## a-In-Zn-O (cation ratio In:Zn = 1:3), O atom (bonded to 1 In and 2 Zn; 2.71 Å from the defect) at an O vacancy (charge +2; the missing O was bonded to 2 In and 2 Zn; nearest metals In at 2.4 Å, In at 2.5 Å, Zn at 2.5 Å, Zn at 2.9 Å and Zn at 2.9 Å)
r2SCAN meta-GGA results
remark: not checked against measurements; a learned potential made the glass; without the cell's charged background, about 0.2 eV higher per unit of positive charge; with the core hole its sign may differ
O 1s binding energy shift in the initial-state approximation, relative to the O mean in the pristine film: 0.10 eV
change in the atom's initial-state O 1s binding energy on introducing the defect: 0.34 eV

## a-GeO2, reaction Ge-O + NH3 → Ge-NH2 + H-O of one molecule with one Ge-O bond, at the bond site of the lowest-energy saddle point identified
PBE0-D3(BJ) on r2SCAN+rVV10 geometries results
remark: barely checked against measurements; a learned potential made the glass; probably about 0.2 eV too low, to judge by coupled cluster on molecules; not counting bonds whose product is barely a minimum
E_a (from the molecule's lowest state next to the bond): 0.59 eV

## amorphous In-Ga-Zn oxide (In:Ga:Zn = 1:3:6), O atom (bonded to 2 In and 2 Zn; 3.69 Å from the defect) at interstitial H (charge -1; as H on metal; nearest metals Zn at 1.6 Å, Zn at 1.7 Å, Zn at 2.9 Å, Zn at 3.1 Å and Zn at 3.2 Å)
LAK on r2SCAN geometries results
remark: such values missed their lab check; a learned potential made the glass; usually not the lowest form at this charge; includes a lasting rearrangement of the glass
oxygen-17 quadrupolar coupling C_Q: -1.84 MHz

## 3R-MoS2, Br-on-S substitution, Wyckoff 3a site, 3-fold coordinated by Mo, mean neighbour distance 2.40 Å
r2SCAN+rVV10 with HSE06 band edges results
remark: a charge may not be stable; this method missed its lab check
minimum stable charge state: -1 e